Crystal; Symmetry; System; Theory; Remark; Result
amorphous In-Ga oxide (In:Ga = 1:2); -; "In atom (bonded to 5 O; 3.87 Å from the defect) at interstitial H (charge -1; as a hydroxyl; nearest metals Ga at 2.5 Å, In at 2.6 Å, Ga at 2.7 Å, In at 2.7 Å and In at 3.5 Å)"; DFT-r2SCAN; "not checked against measurements; a learned potential made the glass; metals trap two of the electrons, and in HSE06 such forms are almost never as stable as charge +1; includes a lasting rearrangement of the glass; without the cell's charged background, about 0.2 eV higher per unit of positive charge; with the core hole its sign may differ"; "initial-state In 1s binding-energy shift (relative to its element's mean in the defect-free film) 0.04 eV; initial-state In 1s binding-energy shift (relative to the same atom without the defect) -0.01 eV"
pristine Cu(111); -; "reaction [C4H9S]* + HfCpCl3 → Cl* + [C4H9S]Hf(C5H5)Cl2 (HfCpCl3 = trichloro(cyclopentadienyl)hafnium) at a full inhibitor layer of butanethiol (bound by BuSH → C4H9S* + ½ H2; 6.1 per nm²), less one molecule per cell,, 1.48 nm² supercell, gas pressure 10 Pa"; transition-state theory on rev-vdW-DF2//r²SCAN+rVV10; "not checked against measurements; from a constrained structure, not a true saddle; the top may be a constrained point on the way into the layer; with estimated vibrations"; "log10 of the net rate per site in s⁻¹, ignoring competing reactions (150 °C) -21.2; log10 of the net rate per site in s⁻¹, ignoring competing reactions (250 °C) -17.4; log10 of the net rate per site in s⁻¹, ignoring competing reactions (350 °C) -14.8"
otherwise clean Si(001)-2×1; -; "reaction SiH3* → SiH2* + H* (decomposition of an adsorbed fragment; the group's H moves to a surface Si atom that is bonded to its site, and its Si atom bonds to a surface Si atom that is bonded to its site) at neighbouring atoms of two dimers in one row (Si-SiH3 and Si-H), 2.36 nm² cell"; RPBE//r²SCAN+rVV10; not checked against measurements; reaction energy (to the product, at the best site found) -0.85 eV
HfO2 (polar orthorhombic, Pca2_1) with Sc on 6.25% of cation sites and O-site vacancies of which 1.56% of O sites are compensating and 1.56% uncompensated; -; stress-free boundary conditions, one quasirandom Hf30Sc2O62 simulation cell, whole-cell polarization switching that swaps polar and spacer layers; DFT-r2SCAN; not checked against measurements; "energy of the reversed state relative to the start, with the dopants left in place 10.6 meV per formula unit; spontaneous polarization (half the charge switched along c) 52.1 μC/cm²"
restructured pre-fluorinated w-ZnO(10-10) carrying F, after O-to-F exchange of 3.0 O nm⁻² at 2 F per O removed; -; removal of one surface atom as ZnF2(g), lateral cell area of 1.34 nm²; rev-vdW-DF2//r²SCAN+rVV10; "not checked against measurements; a rebuilt layer, which a real surface needn't reach; an upper bound"; removal energy (at the easiest site found, with any ligands taken from the surface) 2.59 eV
substrate-free HfO2 film 6 cation layers thick, cut parallel to the (100) plane of the monoclinic P21/c crystal; -; HCl adsorbed on both faces, 2 per 27 Å² on each; r²SCAN+rVV10; "not checked against measurements; sensitive to the arrangement of H"; "magnitude of the difference between its faces' vacuum levels 0.00 eV; change in ionisation energy from the bare film (from the bulk band edge, mean of both faces) 0.68 eV"
a-InGaZnO4 (cooling rate 270 K/ps); -; "In atom (neighbours O at 2.06, 2.15, 2.19, 2.20, 2.21 and 2.37 Å; nearest metal Ga at 3.09 Å; 3.48 Å from the defect) at interstitial H (charge 0; as H on metal; nearest metals Zn at 1.7 Å, Ga at 2.4 Å, Zn at 2.5 Å, Ga at 2.8 Å and In at 3.0 Å)"; HSE06 on r²SCAN geometries; "a learned potential made the glass; the structure isn't a minimum in HSE06; this form is never the stable one in HSE06"; "net s spin on the atom (in its PAW sphere) -0.001 electrons; net p spin on the atom (in its PAW sphere) -0.001 electrons; net d spin on the atom (in its PAW sphere) 0.001 electrons"
coherent epitaxial Mo film on Au(111); -; -; r²SCAN+rVV10; -; "lower principal misfit strain (positive if stretched) (against its own bcc (110)) -7.8 %; higher principal misfit strain (positive if stretched) (against its own bcc (110)) 13.0 %; biaxial misfit strain (positive if stretched) (against fcc (111) at the same volume per atom) 3.5 %"
NiSi; Pnma; interstitial Pd; DFT-r2SCAN; "not checked against measurements; it pushes an atom of Ni off its site"; solution energy (against bulk Pd) 0.79 eV
aqueous cleavage of the Si-O bond of Si(OH)3-OSiH3 (a cluster model of SiO2) by water (helped by acetic acid); -; 3 additional explicit waters, etchant concentration 1 mol/L, associative mechanism, alternative to the lowest-energy path located; ωB97M-V/C-PCM//B3LYP-D4; this method missed its lab check; Gibbs energy barrier at 25 °C (largest rise from the reactants or any minimum reached first) 88.0 kJ/mol
single gas-phase pair of neutral B and Pd atoms; -; lowest electronic state found, unrestricted calculation; scalar-relativistic Hartree-Fock; unlike r2SCAN's; "net number of unpaired spins (0.2 Å apart) 3; net number of unpaired spins (0.7 Å apart) 3"
the gas-phase dissociative ionization e⁻ + SiMe2(NEt2) → SiMe(NEt2) + CH3⁺ + 2 e⁻; -; -; PBE0-D3(BJ)//ωB97X-D3(BJ); not checked against measurements; thermochemical threshold energy at 0 K 12.16 eV
reaction RuH2(PF3)4(g) + SiCl4(g) + H2(g) → RuSi(s) + 4 PF3(g) + 4 HCl(g); -; -; r²SCAN+rVV10//rev-vdW-DF2; this method missed its lab check, putting depositions too far uphill; "electronic reaction energy 5.01 eV; reaction free energy with each gas at 1 bar (200 °C) 1.04 eV; reaction free energy with each gas at 1 bar (300 °C) 0.28 eV; reaction free energy with each gas at 1 bar (400 °C) -0.47 eV"
gas-phase reaction VOCl3 → VCl3 + O; -; -; a collision-limit estimate on PBE0-D3(BJ); not checked against measurements; "log10 of an upper bound on the high-pressure rate constant in s⁻¹ (200 °C) -37.4; log10 of an upper bound on the high-pressure rate constant in s⁻¹ (300 °C) -27.7; log10 of an upper bound on the high-pressure rate constant in s⁻¹ (400 °C) -20.9"
amorphous SiO2 film surface with an areal OH density of 4.1/nm²; -; "reaction [C6H4N3]* + HfCp(NMe2)3 → NMe2* + [C6H4N3]Hf(C5H5)(NMe2)2 (HfCp(NMe2)3 = (cyclopentadienyl)tris(dimethylamido)hafnium) at a full inhibitor layer of benzotriazole (bound by benzotriazole + OH* → C6H4N3* + H2O; 2.1 per nm²), less one molecule per cell,, lateral cell area: 1.45 nm²"; HSE06-D3(BJ)//r²SCAN+rVV10; "not checked against measurements; an unconfirmed saddle; one patch of a glass that a learned potential made; the reference layer relaxed to a lower form; the slab has a lower form"; "transition-state energy (relative to the separated reactants) -0.18 eV; activation barrier (from the adsorbed state) 0.83 eV"
amorphous Ta2O5 with 4.7 OH per nm²; -; "reaction O-H* + HfCl4 → O-HfCl3* + HCl at a full inhibitor layer of acetylacetone (enol) (bound by Hacac + OH* → C5H7O2* + H2O; 3.1 per nm²), 1.27 nm² cell, gas at 10 Pa"; transition-state theory on rev-vdW-DF2//r²SCAN+rVV10; "not checked against measurements; one patch of a glass that a learned potential made; the slab has a lower form; with estimated vibrations"; "Arrhenius activation energy of the reaction from the adsorbed state (250 °C) 0.65 eV; log10 of the rate constant of the reaction from the adsorbed state in s⁻¹ (250 °C) 6.9; log10 of the reverse rate constant in s⁻¹ (250 °C) 5.7; Arrhenius activation energy of desorption of the gaseous product (250 °C) 0.34 eV; log10 of the rate constant of desorption of the gaseous product in s⁻¹ (250 °C) 12.2; log10 of the reaction probability per collision (250 °C) 0.0"
the gas-phase ion-pair formation e⁻ + SiCpMe2 → SiCpMe⁺ + CH3⁻ + e⁻; -; -; PBE0-D3(BJ)//ωB97X-D3(BJ); not checked against measurements; thermochemical threshold energy at 0 K 9.22 eV
non-crystalline In–Ga–Zn oxide with [In]:[Ga]:[Zn] = 1:4:1; -; "In atom (neighbours O at 2.00, 2.06, 2.07, 2.19 and 2.64 Å; nearest metal Ga at 3.27 Å; 4.62 Å from the defect) at an O vacancy holding two H (charge +1; as H2; the missing O was bonded to 1 In and 2 Ga; nearest metals Ga at 2.1 Å, In at 2.5 Å, Ga at 2.6 Å, Ga at 2.9 Å and Ga at 3.4 Å)"; HSE06 on r²SCAN geometries; "not checked against measurements; a learned potential made the glass; this method's Ga and In couplings were 30 to 70% too small in two measured radicals; the isotropic part lacks core polarization; this form is never the stable one in HSE06"; "isotropic ¹¹⁵In hyperfine coupling 75.0 MHz; principal ¹¹⁵In hyperfine value (smallest in size) 73.0 MHz; principal ¹¹⁵In hyperfine value (middle in size) 73.0 MHz; principal ¹¹⁵In hyperfine value (largest in size) 78.0 MHz"
wurtzite-phase Al0.67Sc0.33N(0001) layer between two iridium (110) contacts held at the same potential; -; single-domain film of 8 cation layers, minority cations ordered in zigzag chains, sharp interfaces, fcc Ir electrodes strained to the film lattice; r²SCAN+rVV10; not checked against measurements; "out-of-plane zero-field polarization of the structure in the film's middle (counted from the layered hexagonal structure) 102.3 μC/cm²; electric displacement field in the film's middle 100.4 μC/cm²; out-of-plane strain in the film's middle (relative to the bulk at the same in-plane lattice) -0.3 %; mean out-of-plane polar cation-anion offset in the bulk 0.50 Å"
HfO4Zr; P-1; interstitial H atom, ordered alloy; DD-RSH-CAM; -; "distance from the H atom to its nearest neighbour, O (charge +1) 0.96 Å; distance from the H atom to its nearest neighbour, Hf (charge -1) 2.03 Å"
sinoite (N2OSi2); -; Cu atom occupying a Si lattice site, charge -1, spin 1, about C1 symmetry, nucleus: Si with 1 O at 1.63 Å and 3 N at 1.69 to 1.74 Å, 3.14 Å from the atom with the most spin; r²SCAN on HSE06 geometries; the isotropic part lacks core polarization; "isotropic ²⁹Si hyperfine coupling a 7.19 MHz; axial ²⁹Si hyperfine coupling b (A∥ = a + 2b) -0.61 MHz"
gas-phase reaction [AlH2Cl]2 → 2 AlH2Cl; -; -; a collision-limit estimate on CCSD(T)//PBE0-D3(BJ); not checked against measurements; "log10 of an upper bound on the high-pressure rate constant in s⁻¹ (200 °C) 3.6; log10 of an upper bound on the high-pressure rate constant in s⁻¹ (300 °C) 6.0; log10 of an upper bound on the high-pressure rate constant in s⁻¹ (400 °C) 7.6"
Al(acac)I adsorbed on Al/Ir-terminated IrAl(110); -; acac: acetylacetonate; rev-vdW-DF2; -; "net Bader charge on the adsorbate -0.20 e; work function change on adsorption (one adsorbate per 1.02 nm²) -0.61 eV; highest harmonic wavenumber of the adsorbate 3042 cm-1"
CoAl; Pm-3m; free-standing 1.06 nm diameter [111] nanowire, 38 atoms per repeat, as Al19Co19, 300 K, current along the wire, by projection on atomic spheres; DFT-PBEsol; -; share of the ballistic conductance (on the undercoordinated atoms) 76.0 %